## LiAgO (F-43m)
PBEsol results
lowest optical phonon at the zone centre (negative if imaginary): 82.13 cm⁻¹